Computed values

Sc2TiO (Cmmm) | DFT (r2SCAN) | density of states within about 0.2 eV of the Fermi level: 0.712 states/eV per atom | mean Fermi velocity: 2.916 10⁵ m/s | Drude plasma energy (mean over directions): 3.379 eV | resistivity times mean free path, ρλ (mean over directions): 14.81 10⁻¹⁶ Ω m²
intermetallic Hf₂CrIn (P4/mmm) | PET-OMat-S (machine-learned potential) | lowest optical phonon at the zone centre (negative if imaginary): 75.07 cm⁻¹
HgZn7S6Te2 (P3m1), +2% biaxial strain in the (0001) plane | DFT-PBEsol | lowest optical phonon at the zone centre (negative if imaginary): 21.80 cm⁻¹ | mean lattice thermal conductivity at 300 K: 3.551 W/(m K) | lattice thermal conductivity across the c axis at 300 K: 4.266 W/(m K) | mean lattice thermal conductivity at 300 K with a single isotope of each element: 3.633 W/(m K)
C₄KN₄Na₃ (Pm) | DFT-PBEsol (remark: doubtful) | hole mass (harmonic mean over directions): 8.954 m_e
L12 Pt3Ag (Pm-3m), +2% uniaxial strain along [110], other dimensions held | DFT (r2SCAN) | mean distance to the nearest neighbour: 2.806 Å | shortest distance from Ag to its first shell of neighbours: 2.806 Å | longest distance from Ag to its first shell of neighbours: 2.862 Å
scandium aluminum nitride (ScAlN₂) (Cm), constrained to the ScGaN₂ lattice | DFT (r2SCAN) | lowest optical phonon at the zone centre (negative if imaginary): 160.8 cm⁻¹
HI₃Rb₄ (Cmmm) | MACE-MPA-0 (machine-learned potential) | elastic Debye temperature: 117.7 K
As₃Ga₂In₂P (R3m) | PBEsol0 | calculated band gap: 1.01 eV
lanthanum copper tin selenide (La₃CuSnSe₇) (P6₃), biaxially strained by +1.2% in the (0001) plane | DFT-PBEsol | volume: 25.7 Å³ per atom
AuCuI₄RbTl (C2), uniaxially strained by -1% along [100] | DFT-PBEsol | calculated smallest direct gap: 2.306 eV
magnesium lutetium tin oxide (MgLu₂SnO₆) (R3̄) | DFT-PBEsol | formation energy: -2.83 eV per atom
CMoNTi (P6̄) | DFT-PBEsol | formation energy: -0.58 eV per atom
intermetallic MgTaCu₂ (Pmmm) | HSE03+SOC | calculated band gap: 0.00 eV
silver calcium cobalt hydride (AgCaCoH₆) (F4̄3m) | DFT (r2SCAN) | calculated smallest direct gap: 2.591 eV
yttrium tantalum germanide (YTaGe) (P4/nmm) | DFT (r2SCAN) | density of states within about 0.2 eV of the Fermi level: 0.929 states/eV per atom | Drude plasma energy (mean over directions): 3.146 eV | Drude plasma energy (in the basal plane): 3.405 eV | Drude plasma energy (along c): 2.550 eV | resistivity times mean free path, ρλ (mean over directions): 14.88 10⁻¹⁶ Ω m² | resistivity times mean free path, ρλ (in the basal plane): 12.72 10⁻¹⁶ Ω m²
KZnSH (R-3m) | MS0 | mean electron effective mass: 0.27 electron masses
intermetallic ZrTiAg (I4mm), uniaxially strained by +1% along [100] | PET-OMat-S (machine-learned potential) | lowest optical phonon at the zone centre (negative if imaginary): 115.0 cm⁻¹
titanium copper boride (Ti₂CuB₂) (Cmmm) | DFT-PBEsol | bulk modulus: 200 GPa
yttrium silver silicide (YAgSi) (P6₃mc) | DFT-PBEsol (remark: without LO-TO splitting) | highest zone-center phonon frequency: 295 cm⁻¹
GaScSe₃TeZn (P1) | DFT (r2SCAN) (remark: without LO-TO splitting) | highest zone-center phonon frequency: 278 cm⁻¹
intermetallic ScPdZn (Cmcm) | OFR2 | density of states within about 0.2 eV of the Fermi level: 0.568 states/eV per atom
YSc4AlN6 (P-3m1) | DFT (r2SCAN) | volume: 11.4 Å³ per atom
hafnium tin platinum selenide (Hf₂SnPtSe₈) (P2/m), uniaxially strained by +1.2% along [100] | r2SCAN+rVV10 | calculated band gap: 0.00 eV
yttrium titanium boride (YTiB₄) (Pmmm), 1:1 superlattice | MS0 | calculated band gap: 0.00 eV